First-principles data

formula  method  remark  migration energy of the F–vacancy pair on Rh sites along [310] [eV]  migration energy of the F–vacancy pair on Rh sites along [-130] [eV]  migration activation energy E<sub>m</sub> of the F interstitial along [310] [eV]  migration activation energy E<sub>m</sub> of the F interstitial along [-130] [eV]
F diffusion along the Σ5 (001) twist GB in fcc Rh  RPBE  the same calculation in r2SCAN missed its lab check  1.05  1.11  0.85  0.85